| formula | space group | case | theory | result |
|---|---|---|---|---|
| B2FeNi | Amm2 | (010) face, 4.3 Å film | DFT (PBEsol) | electronic DOS in a window of about ±0.2 eV centered on the Fermi energy 0.760 states/eV per atom; spin polarization ratio near the Fermi energy -26.35 %; largest local spin magnetic moment μ_spin 1.891 Bohr magnetons |
| PtSn4 | C2/c | - | DFT (r2SCAN) | cell length a 6.461 angstrom; b 11.46 angstrom; length of lattice vector c 6.458 angstrom |
| zinc-blende AlP | F-43m | (110) surface, 13.6 Å film | PET-OMAD-S+D3(BJ) (machine-learned potential) | surface energy per unit area 1.31 J/m^2 |
| WMoSi2 | P-3m1 | (10-10) surface, 10.7 Å film | DFT (PBEsol) | electronic DOS in a window of about ±0.2 eV centered on the Fermi energy 0.586 states/eV per atom |